## Ca2GeO4 (P-3m1)
AFQMC on cohesion (with the RPA's size correction) results
cohesive energy by AFQMC: 5.426 eV per atom
share of the cohesive energy that comes from correlation: 35 %